## ZnAg3 in Pm-3m
GGA-PBEsol results
average v_F: 11.79 10⁵ m/s

## rock-salt BaO in Fm-3m, (001) surface plane, 8.4 Å film
HSE06 results
electron affinity (EA): 0.90 eV
experiment: BaO (Fm-3m): electron affinity 1.3 eV

## SnHfSe3Te in P3m1, Cl-on-Se substitution (ClSe) (site 1 of 3), 16.7% Cl
r²SCAN results
density of states within about 0.4 eV of the Fermi energy: 0.237 states/eV per atom

## willemite-II Si3N4 in I-43d
GGA-PBE results
static relative permittivity: 9.5
experiment: Si3N4 (phase not stated): static permittivity 7 (microwave)

## CuS2 in Pa-3, neutral interstitial S (S(i)), 24-atom cell
GGA-PBEsol results
density of states within about 0.4 eV of the Fermi energy: 0.425 states/eV per atom

## PdPtTi2Si2 in Pmn21, Al-on-Si substitution (AlSi) (next to 1 Pd, 3 Pt and 5 Ti), 1 in 8
r²SCAN results
calculated electronic gap between occupied and empty levels: 0.000 eV

## Al2O3 in R-3, neutral Al-site vacancy (VAl) (site 1 of 3), 40-atom cell, Al-rich
LDA results
remark: doubtful: it includes the strain energy of another functional's geometry
formation energy: 12.94 eV

## MgZnO2 in R-3m, (11-20) surface, 9.0 Å film
GGA-PBE results
remark: doubtful: it includes the strain energy of another functional's geometry
specific surface energy: 1.77 J/m²

## Ga4In2Au3 in P-3m1
GGA-PBE results
density of states within about 0.2 eV of the Fermi energy: 0.326 states/eV per atom

## ZrGeO4 in I41/a
GGA-PBEsol results
unit-cell parameter a: 4.869 angstrom
unit-cell edge length c: 10.54 angstrom
experiment: a = 4.866, c = 10.55 Å (X-ray diffraction)

## PbGe3 in P3m1, (11-20) surface plane, 10.5 Å film
GGA-PBE results
remark: doubtful: it includes the strain energy of another functional's geometry
specific surface energy: 0.50 J/m²

## Mo, (110) surface plane, 6.6 Å film
GGA-PBE results
specific surface energy: 2.93 J/m²
experiment: Mo (Im-3m): mean surface energy 2.6 J/m²

## IrRu2, (0001) film, about 13 Å thick ({111} on the underlying cubic axes), with Fe for the outermost Ru
PW91 results
net magnetic moment μ: 0.91 Bohr magnetons per atom

## Ge2Sb2Te5 in Cm, (010) surface plane, 9.0 Å film
r²SCAN results
specific surface energy: 0.19 J/m²

## CdAgLi2 in F-43m
GGA-PBEsol results
density of states within about 0.2 eV of the Fermi energy: 0.363 states/eV per atom
average v_F: 9.282 10⁵ m/s
G_VRH: 12.77 GPa
Hill Young's modulus E_H: 35.22 GPa
elastic stiffness constant C11: 51.78 GPa
elastic stiffness constant C12: 47.09 GPa

## Cd3SeTe2 in P3m1, neutral Te vacancy (site 2 of 4), 36-atom cell
PBE+D4 results
calculated max. energy gap near E_F: 0.376 eV
calculated electronic gap between occupied and empty levels: 0.376 eV